{"formula": "ordered K0.5Na0.5VMoO6", "sg": "P1", "xc": "r2SCAN+rVV10", "net magnetization [μB/atom]": 0.00}